DFT results

| crystal | space group | case | method | result |
|---|---|---|---|---|
| orthorhombic In3Ga2N3Sb2 | Imm2, orthorhombic | - | SevenNet-0 (machine-learned potential) | lowest zone-center optical phonon frequency (negative if imaginary) 11.93 cm⁻¹ |
| MgIn2Se2Te2 | C2 | -2.4% biaxial strain in the (001) plane | LDA | electron band mass 0.12 m_e |